Calculated properties

[DFT (r2SCAN)] NaMoO₃F in P2₁/m, #11: m* of holes at 5° from the a-axis = 4.9 m₀, b-axis hole mass mh,b = 9.6 m₀, hole effective mass at 5 degrees from the direction perpendicular to the ab plane = 17 m₀
[r2SCAN+rVV10] K₂CaCuCl₅ in Cmc2₁, #36: hole effective mass along a = 1.2 m₀, effective mass of holes in the c direction = 8.5 m₀
[r2SCAN+U] MnPdRuO₆ in C2/c, #15: m*h (5° off [101̄]) = 1.6 m₀, b-axis hole mass mh,b = 1.9 m₀, hole effective mass mh* at 24° from the (100) normal = 3.3 m₀
[r2SCAN+rVV10] Cs2Ca2BiAs in P4mm: in-plane (ab) hole effective mass = 1.6 m₀, effective mass of holes in the c direction = 22 m₀
[DFT (r2SCAN)] CaBeSbH in P3m1, #156: in-plane (ab) hole effective mass = 0.30 m₀, effective mass of holes in the c direction = 1.2 m₀
[r2SCAN+U] Ba₃ZrV₂O₉ in C2, #5: m*h (5° off [101̄]) = 2.9 m₀, b-axis hole mass mh,b = 11 m₀, m*h (15° off [101]) = 14 m₀
[r2SCAN+U+rVV10] CsFe₂PdCl₈ in C2/m, #12: b-axis hole mass mh,b = 1.5 m₀
[DFT (r2SCAN)] Li₄PtTiO₆ in C2, #5: hole effective mass at 6 degrees from the direction perpendicular to the ab plane = 2.4 m₀, b-axis hole mass mh,b = 4.1 m₀, m* of holes at 6° from the a-axis = 4.9 m₀
[DFT (r2SCAN)] Na2GdTbO4 in I-4m2: in-plane (ab) hole effective mass = 0.84 m₀
[r2SCAN+rVV10] Tl2LaPuS4 in P2/m: m* of holes at 12° from the a-axis = 12 m₀, b-axis hole mass mh,b = 19 m₀, hole effective mass at 12 degrees from the direction perpendicular to the ab plane = 38 m₀
[r2SCAN+rVV10] Pb2P2Se6 in P21/c: m*h (7° off [101̄]) = 0.95 m₀, hole effective mass mh* at 27° from the (100) normal = 2.3 m₀, b-axis hole mass mh,b = 2.4 m₀
[DFT (r2SCAN)] KBaNpO₄ in I4mm, #107: in-plane (ab) hole effective mass = 1.8 m₀